First-principles data

Q: What does r²SCAN give for an O atom (bonded to 1 In, 1 Ga and 1 Zn; 3.45 Å from the defect) at an O vacancy (charge +2; the missing O was bonded to 1 Ga and 2 Zn; nearest metals Zn at 2.6 Å, Zn at 2.8 Å, Zn at 2.9 Å, Ga at 2.9 Å and Ga at 3.5 Å) in InGaZnO4 with an amorphous structure (remark: not checked against measurements; a learned potential made the glass; without the cell's charged background, about 0.2 eV higher per unit of positive charge; with the core hole its sign may differ)?
A: The initial-state O 1s core-level shift (CLS) from the mean O binding energy in the defect-free film is 0.21 eV and the O 1s binding energy shift in the initial-state approximation, relative to the same atom without the defect is 0.12 eV.